r2SCAN+rVV10 predicts that the reaction (O)2Al(OiPr)* + H2O → (O)2Al(OH)* + iPrOH (co-reactant's ligand exchange; following O-H* + AlMe2(OiPr) → O-AlMe(OiPr)* + CH4 and then O-H* + O-AlMe(OiPr)* → (O)2Al(OiPr)* + CH4; the grafted Al is bonded to two O, one OH and one Si of the surface) on amorphous SiO2 with 4.1 OH per nm² (1.45 nm² cell) (remark: one patch of a glass that a learned potential made) has a saddle-point distance R(H···O) of the bond formed in the reaction of 1.29 Å, a saddle-point distance R(Al···O) of the bond formed in the reaction of 1.84 Å, a TS bond length of the scissile O-H bond of 1.19 Å, a TS bond length of the scissile Al-O bond of 1.79 Å and an imaginary wavenumber of the transition state (lower limit) of 969 cm⁻¹.
RPBE on r2SCAN geometries gives Li migration by the interstitial mechanism in Mo2C in Pbcn (axes a < c < b) (remark: not checked against measurements) a migration energy for three-dimensional diffusion of 1.46 eV and a solution energy at the highest saddle point, relative to bulk Li of 4.44 eV.
r2SCAN meta-GGA gives the Hf_{La}–O_{i} center in hexagonal lanthanum(III) oxide (lowest formation energy configuration for each q) (remark: the supercell may bias an open shell's anisotropy; not checked against measurements) a sensitivity of the defect formation energy to biaxial tensile strain in the (001) plane, charge state +2, electron chemical potential at the VBM of 81 meV/%, a minimum ∂E_form/∂ε over orientations, uniaxial tension along [100] with lateral relaxation, charge state +2, Fermi level at Ev of -14 meV/% and a max ∂E_form/∂ε for [100] uniaxial stress, tension positive, maximum taken over orientations, charge state q = +2, εF = VBM of 68 meV/%.
PBEsol ΔSCF on r2SCAN+rVV10 geometries gives a C atom (bonded to 3 H and B) of intact adsorbed BMe3 on pristine (001) facet of C54-type TiSi2 (at a coverage of 0.64/nm²) (remark: not checked against measurements; the thin slab distorts; the surface is metastable, as it has a lower form; a bond of the surface opens) a core-level C 1s binding-energy shift (relative to C bonded to 3 H and B in gaseous BMe3, after adding the adsorbate-free surface's work function) of -2.03 eV.